Computed values

Within HSE06, NaMoH2F8 (space group Cccm) is found to have a maximum absolute local magnetic moment on Mo (atomic-sphere integration) of 0.52 Bohr magnetons.
Within HSE06, InAl2Br8 (space group C2/m) is found to have a maximum absolute local magnetic moment on In (atomic-sphere integration) of 0.34 Bohr magnetons.
LiNi2AtO6 (space group R3) was studied in HSE06, where its maximum absolute local magnetic moment on Ni (atomic-sphere integration) equals 1.70 Bohr magnetons.
Na3Tl2NiO6 (space group C2/m) was studied in HSE06, where its maximum absolute local magnetic moment on Ni (atomic-sphere integration) equals 0.95 Bohr magnetons.
Cs2Cu2F7 (space group C2/m) was studied in HSE06, where its maximum absolute local magnetic moment on Cu (atomic-sphere integration) equals 0.48 Bohr magnetons.
Ba2AgTeO6 (space group Fm-3m) was studied in HSE06, where its maximum absolute local magnetic moment on Ag (atomic-sphere integration) equals 0.48 Bohr magnetons.
CsBe2TiF8 (space group P-1) was studied in HSE06, where its maximum absolute local magnetic moment on Ti (atomic-sphere integration) equals 0.73 Bohr magnetons.
Cr2(PO4)Br (space group P2_1/c) was studied in HSE06, where its maximum absolute local magnetic moment on Cr (atomic-sphere integration) equals 3.14 Bohr magnetons.
CuZn2(PO4)2 (space group P-1) was studied in HSE06, where its maximum absolute local magnetic moment on Cu (atomic-sphere integration) equals 0.77 Bohr magnetons.
Within HSE06, BaCeI2Br2 (space group C2/c) is found to have a maximum absolute local magnetic moment on Ce (atomic-sphere integration) of 1.14 Bohr magnetons.
Na3Cr3MoO8 (space group C2/m) was studied in HSE06, where its maximum absolute local magnetic moment on Cr (atomic-sphere integration) equals 2.48 Bohr magnetons and its maximum absolute local magnetic moment on Mo (atomic-sphere integration) equals 1.06 Bohr magnetons.
CuCd(AsO4)(OH) (space group Pnma) was studied in HSE06, where its maximum absolute local magnetic moment on Cu (atomic-sphere integration) equals 0.77 Bohr magnetons.
Within HSE06, Ce2SCl4 (space group C2/c) is found to have a maximum absolute local magnetic moment on Ce (atomic-sphere integration) of 0.98 Bohr magnetons.
Within HSE06, Cu2RhO2(SeO4) (space group C2/c) is found to have a maximum absolute local magnetic moment on Cu (atomic-sphere integration) of 0.62 Bohr magnetons.
Within HSE06, Pd12Ag3Sb (space group P4/mmm) is found to have a maximum absolute local magnetic moment on Pd (atomic-sphere integration) of 0.41 Bohr magnetons.
Na2Co(H2P2O7)2·4H2O (space group P2_1/m) was studied in HSE06, where its maximum absolute local magnetic moment on Co (atomic-sphere integration) equals 2.66 Bohr magnetons.
Within HSE06, Ca3Mn(SO4)2(OH)6·3H2O (space group P6_3/mmc) is found to have a maximum absolute local magnetic moment on Mn (atomic-sphere integration) of 2.70 Bohr magnetons.
Within HSE06, Cs2CoPdO4 (space group C2/m) is found to have a maximum absolute local magnetic moment on Co (atomic-sphere integration) of 2.16 Bohr magnetons and a maximum absolute local magnetic moment on O (atomic-sphere integration) of 0.15 Bohr magnetons.
Within HSE06, La7AgMn8O23 (space group Amm2) is found to have a maximum absolute local magnetic moment on Mn (atomic-sphere integration) of 3.44 Bohr magnetons and a maximum absolute local magnetic moment on O (atomic-sphere integration) of 0.19 Bohr magnetons.
Within HSE06, Fe4GeO8 (space group C2/m) is found to have a maximum absolute local magnetic moment on Fe (atomic-sphere integration) of 3.99 Bohr magnetons and a maximum absolute local magnetic moment on O (atomic-sphere integration) of 0.13 Bohr magnetons.
Within HSE06, Li3FeRhO5 (space group P-1) is found to have a maximum absolute local magnetic moment on Fe (atomic-sphere integration) of 3.98 Bohr magnetons, a maximum absolute local magnetic moment on Rh (atomic-sphere integration) of 0.56 Bohr magnetons and a maximum absolute local magnetic moment on O (atomic-sphere integration) of 0.20 Bohr magnetons.
BiCr2GeO8 (space group Cmmm) was studied in HSE06, where its maximum absolute local magnetic moment on Cr (atomic-sphere integration) equals 2.17 Bohr magnetons and its maximum absolute local magnetic moment on O (atomic-sphere integration) equals 0.14 Bohr magnetons.
Within HSE06, CaCo2Cl6 (space group C2/m) is found to have a maximum absolute local magnetic moment on Co (atomic-sphere integration) of 2.60 Bohr magnetons.
Measurements on FeSO4 (CrVO4 type, Cmcm) find an ordered moment of 4.1 μB (for Fe). Within HSE06, FeSO4 (space group Pnma) is found to have a maximum absolute local magnetic moment on Fe (atomic-sphere integration) of 3.45 Bohr magnetons.
K2TlUCl6 (space group C2/m) was studied in HSE06, where its maximum absolute local magnetic moment on U (atomic-sphere integration) equals 2.72 Bohr magnetons.
Within HSE06, Li4HfVO6 (space group C2) is found to have a maximum absolute local magnetic moment on V (atomic-sphere integration) of 0.78 Bohr magnetons.
SrCo2N2 (space group Ibam) was studied in HSE06, where its maximum absolute local magnetic moment on Co (atomic-sphere integration) equals 1.86 Bohr magnetons.
Within HSE06, C7H9CuNO7P2 (space group P-1) is found to have a maximum absolute local magnetic moment on Cu (atomic-sphere integration) of 0.76 Bohr magnetons.
Within HSE06, LaZnAsN (space group P6_3mc) is found to have a maximum absolute local magnetic moment on N (atomic-sphere integration) of 0.20 Bohr magnetons and a maximum absolute local magnetic moment on As (atomic-sphere integration) of 0.17 Bohr magnetons.
Within HSE06, Cs2NaCuCl6 (space group Fm-3m) is found to have a maximum absolute local magnetic moment on Cu (atomic-sphere integration) of 0.87 Bohr magnetons and a maximum absolute local magnetic moment on Cl (atomic-sphere integration) of 0.14 Bohr magnetons.
AcFePtO6 (space group P312) was studied in HSE06, where its maximum absolute local magnetic moment on Fe (atomic-sphere integration) equals 2.73 Bohr magnetons.
Within HSE06, NaCoScCl6 (space group P-31c) is found to have a maximum absolute local magnetic moment on Co (atomic-sphere integration) of 2.70 Bohr magnetons.